We ran HSE06 on Cs4Ca2Cl4IBr3 (space group Amm2) (remark: doubtful) and found that its hole effective mass (harmonic mean over directions) is 1.942 m₀. When a neutral vacancy on the Cr sublattice (site 1 of 3) in V₃Cr₅ (space group Cmmm, no. 65) (32-site supercell, μ_V at the V-rich limit) is calculated with SevenNet-0 (machine-learned potential), the formation enthalpy is 1.89 eV. We ran optB88-vdW on Sr₃AsSb (space group Pmmn, no. 59) and found that its cell volume per atom is 35.2 Å³/atom. We ran HSE06 on a Ca₂Sn₂AsP(110) slab (space group P4mm, no. 99) (5.9-Å-thick slab) and found that its workfunction is 4.05 eV. When a Pb-on-Sn substitution in TaSn₂S₄Se₂ (space group P3̄m1, no. 164) (substituted fraction x = 1/8) is calculated with r2SCAN+rVV10, the substitution energy is 1.33 eV. When SrZn₂As₂ (space group I4/mmm, no. 139) is calculated with PET-OMAD-S (machine-learned potential), the cell volume per atom is 21.0 Å³/atom. We ran r2SCAN on NiSnSb (space group R3̄m, no. 166) and found that its a is 4.524 angstrom, its c lattice constant is 21.14 angstrom, its mass per unit volume is 7.955 g/cm^3, its mean nearest-neighbour distance is 2.670 angstrom and its shortest interatomic contact is 2.657 angstrom. We ran r2SCAN on a NiAuSnBi(112̄0) slab (space group P3m1, no. 156) (6.3-Å-thick slab) and found that its computed bandgap is 0.00 eV. We ran vdW-DF-cx on a neutral vacancy on the O sublattice (site 4 of 4) in MgMnVP₂O₈F₂ (space group P1̄, no. 2) (30-atom host supercell) and found that its net spin magnetization integrated over the cell is 12 Bohr magnetons and its largest atomic spin magnetic moment is 4.152 Bohr magnetons. When a neutral vacancy on the Se sublattice (site 3 of 5) in ordered Hf₀.₂Zr₀.₈Se₂ (space group C2/m, no. 12) (30-atom host supercell) is calculated with r2SCAN+D3(BJ), the average outward relaxation of the first-neighbor shell around the defect is 0.365 angstrom and the displacement d_max of the most displaced host atom is 0.390 angstrom. When Cs₂Rb₂Na₈As₃P (space group Fmm2, no. 42) is calculated with PBEsol, the enthalpy of formation is -0.34 eV atom⁻¹. When a neutral Ba-on-In antisite (site 3 of 3) in BaAg6In6 (space group C2/m) (26-atom cell, from the pure elements) is calculated with r2SCAN, the formation enthalpy is 0.88 eV. We ran r2SCAN on Y₂Pt₄GeSi₃ (space group P4̄m2, no. 115) and found that its a is 4.204 angstrom and its c lattice constant is 9.883 angstrom. We ran r2SCAN on CdZnGe₂O₆ (space group C2/c, no. 15) and found that its conduction-band effective mass is 0.30 m₀. When a neutral vacancy on the Cu sublattice in Rh₃Cu (space group C2/m, no. 12) (32-atom host supercell) is calculated with optPBE-vdW, the density of states within about 0.4 eV of the Fermi energy is 1.481 states/eV per atom. We ran PBEsol on La4AuAg2Ga (space group R-3m) and found that its stiffness matrix element C33 is 97.26 GPa, its stiffness matrix element C44 is 15.25 GPa, its Poisson's ratio νH in the Hill approximation is 0.380, its longitudinal wave velocity of the polycrystalline aggregate is 3.186 km s⁻¹, its transverse acoustic velocity vT in polycrystalline form is 1.400 km s⁻¹ and its ΘD (elastic) is 158.8 K. When a neutral vacancy on the Ca sublattice in CaMgTi₂O₆ (space group R3, no. 146) (40-atom host supercell) is calculated with SCAN, the net spin magnetization integrated over the cell is 2 Bohr magnetons and the largest atomic spin magnetic moment is 0.494 Bohr magnetons. When Sc₈Ta (space group I4/mmm, no. 139) is calculated with r2SCAN, the a is 9.683 angstrom and the c lattice constant is 4.571 angstrom. When K₄NiPdTe₄ (space group C2/m, no. 12) is calculated with PBEsol (remark: doubtful), the low-frequency dielectric constant is 12.3. When BaSnF₆ (space group Fm3̄m, no. 225) is calculated with r2SCAN, the computed width of the largest electronic gap close to EF is 6.754 eV and the computed energy of the lowest unoccupied state relative to the highest occupied state is 6.754 eV. When the (100) surface of TiHf2NbO8 (space group Cmmm) (10.1 Å film) is calculated with HSE06, the largest atomic spin magnetic moment is 0.728 Bohr magnetons. We ran PBEsol on Ti substituting for Hf in Hf4GeSi (space group P4/mcc) (1 in 16) and found that its substitution energy is 0.27 eV. When PrScPt2Ge2 (space group C2/m) is calculated with SOGGA11, the total magnetic moment per atom is 0.33 Bohr magnetons per atom. We ran r2SCAN on CoPtCu₂ (space group P4mm, no. 99) and found that its bulk elastic modulus is 187 GPa. When a Si-on-As substitution in CuZnAs (space group Cmc2₁, no. 36) (substituted fraction x = 1/8) is calculated with PET-OMAD-S (machine-learned potential), the substitution energy is 0.33 eV. We ran HSE06 on the (101) surface of Ta4CoSi (space group P4/mcc) (3.9 Å film) and found that its workfunction is 4.25 eV. When EuPt₄In (space group F4̄3m, no. 216) is calculated with HSE06, the density of states within about 0.4 eV of the Fermi energy is 0.401 states/eV per atom, the DOS spin polarization near EF is 25.82 % and the largest atomic spin magnetic moment is 6.888 Bohr magnetons. When Ag₄Al₃ (space group Cm, no. 8) is calculated with r2SCAN, the density of states within about 0.2 eV of the Fermi energy is 0.290 states/eV per atom. We ran HSE06 on CoCrAs₂ (space group Pmn2₁, no. 31) and found that its density of states within about 0.4 eV of the Fermi energy is 0.304 states/eV per atom, its DOS spin polarization near EF is 32.41 % and its largest atomic spin magnetic moment is 2.925 Bohr magnetons. We ran r2SCAN on an Al-on-Sn substitution (10-fold site) in Pt₂Sn₃ (space group P6₃/mmc, no. 194) (Al doping level: 16.7%) and found that its a is 4.287 angstrom, its c lattice constant is 13.05 angstrom, its average distance from the impurity site to the 10 nearest atoms is 2.953 angstrom and its change in cell volume per atom is -3.852 %. When a MgAuSb(110) slab (space group F4̄3m, no. 216) (13.7-Å-thick slab) is calculated with r2SCAN, the density of states within about 0.2 eV of the Fermi energy is 0.159 states/eV per atom. We ran PBEsol on RhPt₃Pd₃ (space group R3̄, no. 148) and found that its cell volume per atom is 14.6 Å³/atom.